{"formula": "β-Si3N4", "sg": "P63/m", "case": "missing Si atom (VSi), charge -4, atom: Si with 4 N at 1.58 to 1.81 Å, part of the defect", "xc": "DFT (r2SCAN)", "Si Bader charge q (ground state) [e]": 3.07, "change in Si Bader charge relative to the perfect crystal [e]": -0.01}
{"formula": "quartz (SiO2)", "sg": "P3221", "case": "Y atom occupying a Si lattice site (YSi), charge -1, atom: Si with 4 O at 1.57 to 1.64 Å, 3.3 Å from the defect", "xc": "DFT (r2SCAN)", "Si Bader charge q (ground state) [e]": 3.21, "change in Si Bader charge relative to the perfect crystal [e]": -0.02}
{"formula": "bare Si(100) in the p(2×2) buckled-dimer reconstruction", "case": "surface Si atom (bonded to 3 Si, and to O of the adsorbate; 0.3 Å below the adsorbate-free surface's top heavy atom; one of 2 alike) beside reacted acetylacetone (enol) (split into C5H7O (on Si) and OH (on Si)), adsorbed at an areal density of 0.85/nm²", "xc": "r²SCAN on r²SCAN+rVV10 geometries", "remark": "other products may be lower", "ground-state q_Bader(Si) [e]": 0.82, "Bader charge of Si with the core hole (hole charge included) [e]": -0.20, "difference between the highest and lowest initial-state Si 2p3/2 shifts of like atoms [eV]": 0.29}
{"formula": "4H-SiC", "sg": "P63mc", "case": "O on C's site next to P on C's site, 4H polytype, charge +1, on the C site with 4 Si at 1.89 Å", "xc": "DFT (r2SCAN)", "net Bader charge of one silicon atom located 4.2 Å from the centre of the defect [e]": 2.75, "net Bader charge of one carbon atom located 4.4 Å from the centre of the defect [e]": -2.66, "net Bader charge of one carbon atom located 4.7 Å from the centre of the defect [e]": -2.72}